DFT results

Calculations on trigonal LaAgCdP2 (P3m1) with r²SCAN, of the electrons alone, at long wavelengths yield a refractive index of 3.640 and an optical anisotropy Δn of 0.043.